Calculated properties

| crystal | space group | functional | calculated excess of the smallest direct bandgap over the fundamental bandgap at the DD-RSH-CAM level [eV] |
|---|---|---|---|
| trigonal Ba$_{2}$MgO$_{8}$Si$_{2}$Sr | P$\bar{3}$m1 | DD-RSH-CAM with spin-orbit coupling | 0.08 |
| monoclinic Al$_{3}$CdP$_{5}$Si | P2$_{1}$ | DD-RSH-CAM with spin-orbit coupling | 0.02 |
| monoclinic OsSSb | P2$_{1}$/c | DD-RSH-CAM with spin-orbit coupling | 0.13 |
| monoclinic AlF$_{7}$Hf | P2$_{1}$/c | DD-RSH-CAM with spin-orbit coupling | 0.00 |
| orthorhombic F$_{5}$ISc$_{2}$ | Cmmm | DD-RSH-CAM with spin-orbit coupling | 0.00 |
| NiAs-type MgTe | P63/mmc | DD-RSH-CAM with spin-orbit coupling | 1.38 |
| triclinic Al$_{2}$O$_{5}$Te | P$\bar{1}$ | DD-RSH-CAM with spin-orbit coupling | 0.34 |
| rhombohedral MgO$_{4}$S | R$\bar{3}$c | DD-RSH-CAM | 0.00 |
| MgNb2O4 | Pnnm | DD-RSH-CAM with spin-orbit coupling | 0.08 |
| orthorhombic AlSbSe$_{2}$Zn$_{2}$ | Imm2 | DD-RSH-CAM with spin-orbit coupling | 0.00 |
| monoclinic Na$_{2}$S$_{3}$Ti | C2/m | DD-RSH-CAM | 0.20 |
| hexagonal Ca$_{2}$MgTe$_{3}$ | P6$_{3}$/mcm | DD-RSH-CAM with spin-orbit coupling | 0.00 |
| BaBAsO5 | P3221 | DD-RSH-CAM with spin-orbit coupling | 0.00 |
| tetragonal AgFSSr | P4/nmm | DD-RSH-CAM with spin-orbit coupling | 0.00 |
| tetragonal BaHLuO$_{2}$ | P4/mmm | DD-RSH-CAM with spin-orbit coupling | 0.38 |
| orthorhombic Cd$_{2}$MgSSe$_{2}$ | Cmc2$_{1}$ | DD-RSH-CAM with spin-orbit coupling | 0.00 |